MoVSn2Se8 (space group #10)
functional: PBEsol
D(E) averaged from about 0.4 eV below to about 0.4 eV above EF: 0.580 states/eV per atom

ordered AlP0.75As0.25 (space group #6)
functional: PBEsol
remark: doubtful
electron effective mass: 0.32 m_0

GaAl2PAs2 (space group #156), uniaxial [0001] strain of -0.75%
functional: PBE
remark: doubtful
mean high-frequency relative permittivity: 10.22
polarization-averaged long-wavelength refractive index: 3.196

KNiPS4 (space group #136)
functional: r2SCAN
lattice constant a: 8.280 Å
c: 10.83 Å
crystal density: 2.299 g/cm³
average nearest-neighbor distance: 2.245 Å
shortest P nearest-neighbour distance: 2.035 Å
longest center-to-vertex distance in the P coordination polyhedron: 2.038 Å

IrRu3O8 (space group #65)
functional: MACE-MPA-0 (machine-learned potential)
V/N: 11.0 Å³/atom

WMo3S3Se5 (space group P3m1), +0.8% biaxial strain in the (0001) plane
functional: GFN1-xTB (tight binding)
direction-averaged hole mass mh (harmonic mean): 1.159 m_0
E_strain: 1.316 meV per atom
⟨σ∥⟩ (tension positive): 1.375 GPa

Mn3Co3Ni4 (space group #99)
functional: MEAM (force field)
remark: without LO-TO splitting
ω_max(Γ): 288 cm-1

VTaC2 (space group #174), under 10 GPa pressure
functional: PET-MAD-S 1.6 (machine-learned potential)
V/N: 10.5 Å³/atom